According to r2SCAN+U, VReCl6 [Pmn21] has a computed band gap of 1.15 eV.
At the r2SCAN+rVV10 level, orthorhombic FeLiS2 [Pna2_1] shows a computed band gap of 1.30 eV.
At the r2SCAN level, orthorhombic lithium metaphosphate [Aem2] shows a computed band gap of 6.26 eV.
At the HSE06 level, K2SnI6 [Fm-3m] shows a computed band gap of 0.64 eV.
At the HSE06 level, trigonal SnTl6I10 [P-31c] shows a computed band gap of 1.23 eV.
At the r2SCAN+rVV10 level, orthorhombic NiMnP [Pnma] shows a computed band gap of 0.00 eV.
According to an optimally tuned hybrid with spin-orbit coupling, tetragonal lithium strontium germanate [I-42m] has a computed band gap of 7.44 eV.
According to r2SCAN, hexagonal FeHfGe [P-62m] has a computed band gap of 0.00 eV.
At the HSE06 level, rhombohedral WScN3 [R3c] shows a computed band gap of 2.45 eV.
According to r2SCAN, ZrIrP [P-6m2] has a computed band gap of 0.00 eV.
According to r2SCAN, orthorhombic TiScLiO4 [Pmc2_1] has a computed band gap of 3.34 eV.
Experiment gives PbF2 (phase not stated) a band gap of 5.8 eV (300 K). At the HSE06 level, PbF2 [P21/m] shows a computed band gap of 5.55 eV.